Computed values

potassium tetrachloroferrate(III) (KFeCl4) in P21/c, #14, (001)-oriented surface, 9.7 Å film
functional: HSEsol
ionization potential: 8.57 eV

Hf2VSnSe8 in P2/m, sheet, 2 layers
functional: r2SCAN+rVV10
remark: not the ground state
ionization potential: 5.95 eV

Ag2GeTe3 in Cc, (010) surface, 20.0 Å film
functional: r2SCAN
ionization potential: 5.06 eV

HfSnO4(001) surface in P2/c, #13, 10.5 Å film
functional: HSE06
ionization potential: 7.81 eV

Ra2TeF2(101) surface in I4/mmm, #139, 8.5 Å film
functional: r2SCAN
ionization potential: 2.58 eV

Li2MnTeO6(100) surface in C2, #5, 4.7 Å film
functional: HISS
ionization potential: 7.82 eV

Cs2MoO2S2(001) surface in C2/c, #15, 4.4 Å film
functional: r2SCAN
ionization potential: 5.57 eV

SrTl2O2 in R-3m, #166, freestanding sheet, 2 layers
functional: r2SCAN+D4
ionization potential: 5.20 eV

AlBiSe, freestanding sheet
functional: PBEsol
ionization potential: 4.38 eV

HfTiSnS6 in R3, #146, freestanding sheet, 2 layers
functional: rVV10
remark: doubtful: the cells may differ in a second way, such as a distortion that only some of them made, so their differences needn't come from the stated change
ionization potential: 6.63 eV

RbMoPO5Cl(100) surface in P4/nmm, #129, 9.7 Å film
functional: r2SCAN
ionization potential: 5.56 eV

MgAs2O6(11-20) surface in P-31m, #162, 9.6 Å film
functional: HSE06
ionization potential: 8.90 eV

Y2V2O7(110) surface in C2/m, #12, 5.3 Å film
functional: HISS
ionization potential: 5.88 eV

Pt3Se4Te2, sheet
functional: LDA
remark: doubtful
ionization potential: 5.22 eV

HfPt3S8 in C2/m, #12, freestanding sheet, 2 layers
functional: HISS
ionization potential: 7.16 eV

BaSrTe2 in R3m, (11-20) surface, 7.0 Å film
functional: TM
ionization potential: 4.05 eV